DFT results

r²SCAN+rVV10 predicts that scandium oxyiodide in C2/m, no. 12 has a mass density of 4.67 g/cm^3, a decomposition energy ΔEd (compound minus competing phases) of -25 meV per atom and a cohesive energy of 5.68 eV atom⁻¹.
PBEsol, harmonic gives CsCl-type zirconium mononitride a lowest non-acoustic phonon frequency at Γ using the PBEsol functional (negative values denote imaginary modes) of 276 cm^-1, a highest Γ-point phonon frequency without LO-TO splitting (PBEsol) of 276 cm^-1, a lowest phonon frequency at cell-doubling q-points (PBEsol, negative if imaginary) of -82 cm^-1, a most negative phonon frequency (PBEsol, 0 if no imaginary modes) of -82 cm^-1 and a maximum lattice vibrational frequency at the PBEsol level of 543 cm^-1.
r²SCAN gives CsCl-type LiAg in Pm-3m, no. 221 an E_form of -0.2 eV atom⁻¹.
r²SCAN predicts that lanthanum copper gold phosphide (LaCu4AuP2) in P4/mmm, no. 123 has a total magnetic moment per atom of 0.0 μB/atom.
r²SCAN+rVV10 with independent particles and HSE06's gap, at long wavelengths predicts that cesium gold sulfide (CsAuS) in Cmcm, no. 63 has a long-wavelength birefringence in the independent-particle approximation of 0.343 and a static refractive index in the independent-particle approximation of 2.14.
In the lab, MnS2 (Pa-3) shows a density of 3.46 g/cm³. r²SCAN+rVV10 predicts that MnS2 in Pnnm has a mass density of 3.56 g/cm^3, a decomposition energy ΔEd (compound minus competing phases) of 91 meV per atom and a cohesive energy of 3.91 eV atom⁻¹.
GGA-PBEsol predicts that RbNaMg2F6 in I4mm has a total magnetic moment per atom of 0.0 μB/atom.
r²SCAN predicts that titanium molybdenum boride (Ti2MoB2) in Cmmm, no. 65 has an E_form of -0.7 eV atom⁻¹.
r²SCAN gives half-Heusler VRuSb a total magnetic moment per atom of 0.0 μB/atom.
r²SCAN+rVV10 predicts that sodium titanium selenide (Na2TiSe3) in C2/m, no. 12 has a calculated bandgap of 0.9 eV.
r²SCAN gives lithium strontium magnesium phosphide (Li5Sr4Mg11P4) in P4/nmm, no. 129 a mean atomic volume of 22 Å^3/atom.
HSE06+D3 gives (NO)(ClF4) in I4cm an E_form of -0.5 eV atom⁻¹.
r²SCAN gives Ti2Nb8Cu intermetallic in I4/mmm, no. 139 a mass density of 7.90 g/cm^3, a decomposition energy ΔEd (compound minus competing phases) of 22 meV per atom, a cohesive energy of 5.87 eV atom⁻¹ and a N(EF) of 1.26 per eV per atom.
GGA-PBEsol predicts that Ba2Ru2Ge in Immm (wavelength: 633, thickness: 10) has a CIE b* of 1, a C* of 2, a solar absorptance of a flat surface of 41 %, a daylight transmittance at a film thickness of 10 nm of 26 %, a bandwidth of hyperbolic dispersion of 0.00 eV and a polarised reflectance contrast ΔR at 633 nm of 18 points.
r²SCAN+rVV10 gives RbCaBi intermetallic in P4/nmm, no. 129 an E_form of -0.9 eV atom⁻¹.
r²SCAN+rVV10 gives BaHg2Bi2 intermetallic in P-3m1, no. 164 a total magnetic moment per atom of 0.0 μB/atom.